Computed values

According to r2SCAN + defect scattering theory, Mo_Si in CoSi in #198 (remark: not checked against measurements; only the initial slope, as a whole at.% may add far less; may not be converged with the cell's size) has a dρ_0/dc (c → 0) of 203 μΩ cm per at.%.